Simulation summary

| crystal | system | functional | remark | site-averaged aa component of the O Born effective charge tensor [e] | ⟨Z*$_{bb}$⟩ of O [e] | mean cc component of the Born effective charge tensor of O [e] |
|---|---|---|---|---|---|---|
| perovskite-phase BaTiO$_3$ with Sr occupying 2 of the Ba sites and Hf occupying 2 of the Ti sites in 8 formula units | unstressed Cm phase, single quasi-random configuration, pseudocubic frame with a ≤ b ≤ c | PBEsol on r²SCAN+rVV10 geometries | not checked against measurements | -2.99 | -2.99 | -2.80 |
| rutile TiO2 with 4 Mg for Ti and 8 Sb for Ti in 12 formula units | lowest arrangement found, stress-free, space group P42/mnm, the ideal rutile cell's axes a ≤ b | PBEsol on r²SCAN+rVV10 geometries | not checked against measurements | -1.95 | -1.95 | -2.09 |